* MnHPO3·H2O in No. 9: r²SCAN+U+rVV10 magnetic moment 0.0 μB per atom
* Y2ScN3 in P-3m1: r²SCANh magnetic moment 0.0 μB per atom
* SnGaInZnAs2P2 in No. 1: r²SCAN+rVV10 magnetic moment 0.0 μB per atom
* intermetallic TaNi2Pd in No. 129: r²SCAN magnetic moment 0.0 μB per atom